Simulation summary

In5SbTe9 (#157) by HSE06+D3(BJ) => computed energy gap 0.00 eV
Rb2MgCl2I2 (#139) by r2SCAN+rVV10 => ΔEf -2.06 eV atom⁻¹
NiAlS2 (#122), (110) surface, t_film = 5.5 Å by HSEsol => magnetic moment 0.25 Bohr magnetons per atom
BaPd2SnSb (#129), neutral vacancy on the Ba sublattice, supercell of 30 atoms by r2SCAN meta-GGA => density of states N(E) averaged over approximately EF ± 0.4 eV 0.525 states/eV per atom
KNaZnO2 (C2/c), (001) surface, 8.9 Å film by HSE12 => IP 4.78 eV
BeZn6S4Te3 (#8), neutral vacancy on the Zn sublattice (site 2 of 6), 28-atom supercell, referenced to the pure elements by DFT (PBEsol) => ΔEf 2.20 eV
Ba2Cu3O5 (#65) by rev-vdW-DF2 => density of states N(E) averaged over approximately EF ± 0.4 eV 0.296 states/eV per atom
AuCuZn2 (Pmmn), Co substituting for Cu, 1 in 8 by vdW-DF-C09 (remark: doubtful: it includes the strain energy of another functional's geometry) => substitution energy 0.46 eV
Pt2Ni3CuAl6 (Amm2), neutral Al vacancy (next to 6 Al, 4 Ni and 4 Pt), 24-atom cell, from the pure elements by r2SCAN meta-GGA => ΔEf 1.97 eV
TaNiP (Pnma), (100) surface, 6.0 Å film by PBEsol+DMFT => largest long-lived d-shell local moment in the paramagnetic state 0.074 μB, largest instantaneous d-shell magnetic moment 1.008 μB, quasiparticle mass enhancement 1.105
Nb2MoCo (#225), (110) surface, t_film = 6.6 Å by r2SCAN meta-GGA (remark: doubtful) => surface energy per unit area 2.59 J m-2
Cu4Mg2SiGeSe8 (#38) by DFT (PBEsol) => ΔEf -0.49 eV atom⁻¹
Sc2IrAg (#123) by HISS => density of states N(E) averaged over approximately EF ± 0.4 eV 0.416 states/eV per atom
ordered Sn0.5Ge0.5Se (#14) by HISS => effective mass of electrons 0.28 mₑ
Sc8P3Te3S (#166) by r2SCAN-L => density of states N(E) averaged over approximately EF ± 0.4 eV 0.539 states/eV per atom
Sc5Rh4Sn (#123) by r2SCAN+D3(BJ) (remark: doubtful: it includes the strain energy of another functional's geometry) => ΔEf -1.01 eV atom⁻¹